RbFeSe₂ in C2/c, no. 15, neutral V_Rb center, 32-atom supercell
functional: LDA
remark: doubtful
net spin magnetisation per cell: 0.421 μB
highest spin magnetic moment among all atomic sites: 3.163 μB

antifluorite dimagnesium germanide in Fm-3m, no. 225, Nb_Mg center, 1 in every 32 substituted
functional: r²SCAN+rVV10
remark: doubtful: the moment doesn't fit the electron count, so bands are partly filled on this k-mesh
net spin magnetisation per cell: 2.77 μB
highest spin magnetic moment among all atomic sites: 1.391 μB

RbK₂I₃ in P-3m1, no. 164, neutral V_I center (next to 3 K and 3 Rb), 24-atom supercell
functional: LDA
remark: doubtful: the moment doesn't fit the electron count, so bands are partly filled on this k-mesh
net spin magnetisation per cell: 0.889 μB
highest spin magnetic moment among all atomic sites: 0.026 μB

IrCoNiAl₃ in P3m1, no. 156, Ru_Ni center, 1 in every 6 substituted
functional: r2SCAN
remark: doubtful
net spin magnetisation per cell: 6.918 μB